Computed values

With r²SCAN, we obtain for YRhSn₂ (space group Cmcm) a N(E_F) with SOC of 0.38 per eV per atom.
With r²SCAN+rVV10, we obtain for CaIn3Bi4 (space group C2/m) an unscreened plasma frequency of 5.69 eV, a Fermi velocity v_F (rms) of 8.94 ×10⁵ m/s, a figure of merit ρ_0λ of 14.6 ×10⁻¹⁶ Ω m², a smallest intraband plasma frequency of 4.16 eV, a maximum plasma frequency of 6.69 eV and a best-axis ρλ of 11.2 ×10⁻¹⁶ Ω m².